α-NbO2 in I41/a, +1% biaxial strain in the (001) plane by MACE-MPA-0 (machine-learned potential) => lowest zone-center optical phonon frequency (negative if imaginary) 67.23 cm⁻¹
Au9Zn2 in C2/m by MACE-MPA-0 (machine-learned potential) => lowest zone-center optical phonon frequency (negative if imaginary) 32.40 cm⁻¹
Cd2SnSeTe2 in Immm by DFT-PBEsol => lowest zone-center optical phonon frequency (negative if imaginary) 50.24 cm⁻¹
TiSSe, atomically thin sheet, +1% uniaxial strain in its plane, at right angles to a shortest lattice vector by SevenNet-l3i5 (machine-learned potential) => lowest zone-center optical phonon frequency (negative if imaginary) 109.2 cm⁻¹
V2CrCu in P4/mmm by PET-OMat-S (machine-learned potential) => lowest zone-center optical phonon frequency (negative if imaginary) 142.5 cm⁻¹
monoclinic PuCs2O2Br4 in C2/m by SevenNet-0 (machine-learned potential) => lowest zone-center optical phonon frequency (negative if imaginary) 25.53 cm⁻¹
monoclinic AuInSc2Se4 in P2/m by PET-MAD-S 1.6 (machine-learned potential) => lowest zone-center optical phonon frequency (negative if imaginary) -34.79 cm⁻¹
trigonal Ir2RuSi2 in P-3m1 by hybrid DFT (HSE06) => lowest zone-center optical phonon frequency (negative if imaginary) 135.9 cm⁻¹
monoclinic C6H8N2O2 in P21/c, at 3 GPa by PET-OMat-S+D3(BJ) (machine-learned potential) => lowest zone-center optical phonon frequency (negative if imaginary) 59.98 cm⁻¹
monoclinic BaTeCl in C2/m by SevenNet-l3i5 (machine-learned potential) (remark: doubtful: it relaxed to a cell whose proportions differ from the given one's by over 8%) => lowest zone-center optical phonon frequency (negative if imaginary) 36.26 cm⁻¹
trigonal Ni2CoV3Si3 in P3m1 by SevenNet-0 (machine-learned potential) => lowest zone-center optical phonon frequency (negative if imaginary) 27.99 cm⁻¹
rhombohedral ordered Mg0.2Hg0.8S0.4Se0.6 in R3m by PET-OMat-S (machine-learned potential) => lowest zone-center optical phonon frequency (negative if imaginary) 18.27 cm⁻¹
tetragonal Ga5IrU in P4/mmm, +1.5% uniaxial strain along [100], other dimensions held by DFT (r2SCAN) => lowest zone-center optical phonon frequency (negative if imaginary) 97.47 cm⁻¹
tetragonal Ru3TiNbV in P4mm by MACE-MPA-0 (machine-learned potential) => lowest zone-center optical phonon frequency (negative if imaginary) 75.12 cm⁻¹
CsTlCu2I4 in I222 by PET-MAD-S 1.6+D3(BJ) (machine-learned potential) => lowest zone-center optical phonon frequency (negative if imaginary) 19.43 cm⁻¹
rhombohedral RhNaS2 in R3m by BEEF-vdW => lowest zone-center optical phonon frequency (negative if imaginary) 161.1 cm⁻¹